Simulation summary

Formula	Space group	System	Functional	Remark	Binding energy of one added Cu atom [eV]
Gd2Si2O7	P-1	interstitial Cu	r2SCAN	may include the filling of a band	-3.75